{"compound": "monoclinic ZrO2", "space_group": "P2_1/c", "system": "C at the O position neighboring Cl at the O position, charge 0, spin 1/2, on the O site with 4 Zr at a mean 2.21 Å and the O site with 3 Zr at a mean 2.09 Å, about C1 symmetry, nucleus: Zr with 6 O at 2.03 to 2.22 Å and 1 Cl at 2.44 Å, 4.71 Å from the atom with the most spin", "method": "HSE", "remark": "this charge is never the stable one; the isotropic part lacks core polarization", "axial ⁹¹Zr hyperfine coupling b (A∥ = a + 2b) [MHz]": -2.42}